r2SCAN gives tetragonal AgSrSF in P4/nmm, no. 129 a K/G of 2.04, a longitudinal sound velocity vL of 4.44 km s⁻¹, a shear-wave speed cs of 2.42 km s⁻¹, a Debye velocity of 2.70 km s⁻¹, a Debye temperature (ΘD) of 302 K and a κ_min of 0.73 W/(m K).

r2SCAN gives monoclinic Ag8Se2S in Cm, no. 8 a hull distance of 83 meV atom⁻¹, an atomization energy per atom of 2.84 eV/atom and a mass per unit volume of 8.11 g/cc.

r2SCAN+rVV10 predicts that triclinic C16H26O2S2 in P-1, no. 2 has an average volume of carbon atoms by Bader partitioning of 9.5 Å³, an average volume of hydrogen atoms by Bader partitioning of 6.3 Å³, an average volume of oxygen atoms by Bader partitioning of 18.7 Å³ and an average volume of sulfur atoms by Bader partitioning of 17.6 Å³.

r2SCAN+rVV10 predicts that triclinic ScPSe2S2 in P-1, no. 2 has a K/G of 1.61, a longitudinal sound velocity vL of 3.57 km s⁻¹, a shear-wave speed cs of 2.08 km s⁻¹, a Debye velocity of 2.31 km s⁻¹, a Debye temperature (ΘD) of 241 K and a κ_min of 0.53 W/(m K).

r2SCAN+rVV10 gives SbH3SO4F6 in P-1 a hull distance of 0.0 meV atom⁻¹, an atomization energy per atom of 3.78 eV/atom, a mass per unit volume of 3.22 g/cc and a formation energy per atom including spin-orbit coupling of -1.803 eV/atom.

r2SCAN+rVV10 predicts that rhombohedral HgLi4Sb2 in R-3m, no. 166 has a heat of formation of -0.49 eV/atom.

r2SCAN+rVV10 predicts that monoclinic TiCr2K2Se6 in C2/m, no. 12 has a dNN(Cr–Se) of 2.54 angstrom, a dNN(Ti–Se) of 2.56 angstrom and a dNN(K–Se) of 3.23 angstrom.

r2SCAN gives orthorhombic Cu4Ni3Ca2 in Fmmm, no. 69 a Vzz at the Ca nucleus of 2.13 ×10²¹ V/m², a Ca quadrupolar asymmetry parameter ηQ of 0.27, a Ca quadrupolar coupling magnitude of 2.11 MHz, a frequency of the uppermost Ca NQR line of 0.448 MHz, a Vzz at the Cu nucleus of -3.75 ×10²¹ V/m² and a Cu quadrupolar asymmetry parameter ηQ of 0.79.

r2SCAN+rVV10 predicts that Hg2SnBr6 in P-1 has an in-plane me* of 0.78 mₑ, an electron density-of-states effective mass of 2.0 mₑ, an effective density of states at the conduction band edge at 300 K of 7.4e+19 per cm³, an energy of the next conduction band above the lowest one of 0.21 eV, a hole effective mass of 1.8 mₑ and a hole effective mass parallel to the layers of 1.4 mₑ.

r2SCAN gives tetragonal SnIr2Sc3 in P4/mmm, no. 123 an elastic constant C11 of 246 GPa, an elastic constant C12 of 55.7 GPa, an elastic constant C13 of 69.7 GPa, an elastic constant C33 of 171 GPa, an elastic constant C44 of 41.1 GPa and an elastic constant C66 of 46.5 GPa.

HSE06 predicts that triclinic V2Bi4O11 in P1, no. 1 has a computed minimum direct band gap of 4.03 eV, a computed energy gap including spin-orbit interaction of 3.59 eV and a computed lowest direct bandgap including spin-orbit interaction of 3.71 eV.

r2SCAN predicts that TaNiP8 in P-31c has a Ni quadrupolar coupling magnitude of 0.826 MHz and a frequency of the uppermost Ni NQR line of 0.413 MHz.